We ran r²SCAN on Ti4Co9Al3 (I4/mmm) and found that its elastic shear modulus is 110 GPa and its Young's modulus (Y) is 272 GPa.
When the calcium aluminum germanide Ca₇Al₄Ge₆ (Amm2, orthorhombic) is calculated with r²SCAN, the elastic shear modulus is 38 GPa and the Young's modulus (Y) is 91 GPa.
When the rhodium platinum antimonide RhPtSb₂ (Pnnm, orthorhombic) is calculated with r²SCAN, the elastic shear modulus is 45 GPa and the Young's modulus (Y) is 121 GPa.
We ran PBEsol on Th₂Co₂In intermetallic (P4/mbm, tetragonal) and found that its elastic shear modulus is 38 GPa and its Young's modulus (Y) is 103 GPa.
We ran r²SCAN on RuB (I41md) and found that its elastic shear modulus is 148 GPa and its Young's modulus (Y) is 383 GPa.
We ran r2SCAN+rVV10 on Na₂Ta₃Ru₈In₂Sn₅ (P4/mmm, tetragonal) and found that its elastic shear modulus is 54 GPa and its Young's modulus (Y) is 141 GPa.
We ran r²SCAN on GdAl₂₃GeSi₅O₄₈ (P1, triclinic) and found that its elastic shear modulus is 107 GPa and its Young's modulus (Y) is 272 GPa.
When Zn₃Si₅C₂N₆ (I-43m, cubic) is calculated with r²SCAN, the elastic shear modulus is 137 GPa and the Young's modulus (Y) is 340 GPa.
We ran r²SCAN on Li₄Ba₂CaSi₂N₆ (C2/m, monoclinic) and found that its elastic shear modulus is 52 GPa and its Young's modulus (Y) is 131 GPa.
When Li3SiS (R-3m) is calculated with r²SCAN, the elastic shear modulus is 35 GPa and the Young's modulus (Y) is 84 GPa.
We ran r²SCAN on the vanadium tungsten nickel nitride V₃WNi₂N (Fd-3m, cubic) and found that its elastic shear modulus is 120 GPa and its Young's modulus (Y) is 313 GPa.
We ran r²SCAN on Ti₈NbSi₁₅O₄₇N (P1, triclinic) and found that its elastic shear modulus is 66 GPa and its Young's modulus (Y) is 165 GPa.
When the scandium cobalt ruthenium boride ScCo₂RuB₂ (Cmmm, orthorhombic) is calculated with r²SCAN, the elastic shear modulus is 127 GPa and the Young's modulus (Y) is 321 GPa.
We ran r2SCAN+rVV10 on RuGe₂₀Te₂ (P-3m1, trigonal) and found that its elastic shear modulus is 51 GPa and its Young's modulus (Y) is 125 GPa.
When the titanium niobium tin boride TiNbSnB₃ (P-6m2, hexagonal) is calculated with r²SCAN, the elastic shear modulus is 108 GPa and the Young's modulus (Y) is 268 GPa.
We ran r²SCAN on Ti26Ta3Nb3N32 (R3m) and found that its elastic shear modulus is 192 GPa and its Young's modulus (Y) is 475 GPa.
We ran r²SCAN on Np4Zr5C5N4 (I4/mmm) and found that its elastic shear modulus is 124 GPa and its Young's modulus (Y) is 308 GPa.
We ran r²SCAN on the beryllium zinc phosphide BeZnP₄ (P2₁/c, monoclinic) and found that its elastic shear modulus is 58 GPa and its Young's modulus (Y) is 141 GPa.
We ran r²SCAN on Ba₂Sc₂(B₂O₅)(BO₃)₂ (C2/c, monoclinic) and found that its elastic shear modulus is 38 GPa and its Young's modulus (Y) is 102 GPa.
We ran PBEsol on Hf₃TeSe (I4mm, tetragonal) and found that its elastic shear modulus is 52 GPa and its Young's modulus (Y) is 125 GPa.
When CsTi3O6 (C2/m) is calculated with PBEsol, the elastic shear modulus is 30 GPa and the Young's modulus (Y) is 79 GPa.
When wurtzite-derived Zn2SbN3 (Cmc21) is calculated with r2SCAN+rVV10, the elastic shear modulus is 69 GPa and the Young's modulus (Y) is 181 GPa.
When NaSr₄Cu₂Si₂Cl₃ (R-3m, rhombohedral) is calculated with r2SCAN+rVV10, the elastic shear modulus is 26 GPa and the Young's modulus (Y) is 63 GPa.
When BaYPd₂ intermetallic (Pmmn, orthorhombic) is calculated with r²SCAN, the elastic shear modulus is 16 GPa and the Young's modulus (Y) is 41 GPa.